Calculated properties

We ran DFT-r2SCAN on orthorhombic NbAsO4 (Pna21) and found that its average volume per atom is 13 Å³/atom.